First-principles data

Q: What does r2SCAN on HSE06 geometries give for the (Sc_Ga + N_i) complex in alpha-GaN (charge +1, spin 1, about Cs symmetry, nucleus: Ga with 4 N at 1.90 to 1.93 Å, 1.93 Å from the atom with the most spin) (remark: the isotropic part lacks core polarization; in a test radical the isotropic part was over 25% off the all-electron value)?
A: The isotropic hyperfine parameter a(⁶⁹Ga) is 45.0 MHz and the dipolar hyperfine coupling T(⁶⁹Ga) (A∥ = A_iso + 2T) is 13.7 MHz.

Q: What does DD-PBE0 on HSE06 geometries give for Mg on Ga's site next to N on O's site in β-Ga2O3 (C2/m) (charge +3, spin 1/2, on the O site with 3 Ga at a mean 1.91 Å and the Ga site with 6 O at a mean 2.00 Å, about C1 symmetry, nucleus: Ga with 4 O at 1.77 to 1.98 Å, 2.58 Å from the atom with the most spin) (remark: the isotropic part lacks core polarization)?
A: The isotropic hyperfine parameter a(⁶⁹Ga) is 74.6 MHz and the dipolar hyperfine coupling T(⁶⁹Ga) (A∥ = A_iso + 2T) is 6.96 MHz.